surface reaction RhCl(CO)2* + AlH3* ⟶ AlH3Cl* + Rh(CO)2* on the Al/Rh-terminated RhAl(110) slab
functional: harmonic transition-state theory on optB88-vdW//rev-vdW-DF2
remark: the same calculation in rev-vdW-DF2 missed its lab check on barriers; further bonds break past the saddle
log10 of the forward rate constant in s⁻¹ (200 °C, per site at unit coverages): 6.1
log10 of the forward rate constant in s⁻¹ (300 °C, per site at unit coverages): 7.2
log10 of the forward rate constant in s⁻¹ (400 °C, per site at unit coverages): 8.0
log10 of the backward rate constant in s⁻¹ (300 °C, per site at unit coverages): -1.4

wurtzite Al0.67Sc0.33N containing 4.17 at.% indium relative to total cations, stress-free, one quasi-random Al30Sc16In2N48 cell
functional: r2SCAN+rVV10
effective coordination number of N: 3.8
mean bond length of N: 1.954 Å